AlCrSe3 (space group No. 164) by r2SCAN+rVV10 (remark: the magnetic order is undecided) => magnetic moment 0.60 μB per atom
KAgO2 (space group Cmcm) by DFT (r2SCAN) => density 3.95 g/cm³, energy above competing phases 9 meV/atom
Ba2SrI6 (space group No. 147) by r2SCAN, harmonic => lowest optical phonon at Γ (negative if imaginary) by r2SCAN 30 cm⁻¹, highest phonon at Γ without the LO shift by r2SCAN 112 cm⁻¹, lowest phonon among the waves that double the cell (negative if imaginary) by r2SCAN 27 cm⁻¹, most imaginary phonon (negative, or 0 if there is none) by r2SCAN 0 cm⁻¹, top of the phonon spectrum by r2SCAN 137 cm⁻¹, mean phonon frequency by r2SCAN 70 cm⁻¹
AgScTi2Te6 (space group P-31m) by r2SCAN+rVV10 => volume 27.1 Å³ per atom
CaSb2O4 (space group R-3m) by r2SCAN+rVV10 => formation energy -1.89 eV per atom
U2NiSi3 (space group Fmmm) by DFT (r2SCAN) => density 9.15 g/cm³, energy above competing phases 14 meV/atom, cohesive energy 5.50 eV/atom, states at Fermi level 0.74 per eV per atom
La2MgVO6 (space group No. 14) by r2SCAN+U => volume 12.1 Å³ per atom
Zr2CoRu5B2 (space group No. 127) by DFT (r2SCAN) => formation energy -0.53 eV per atom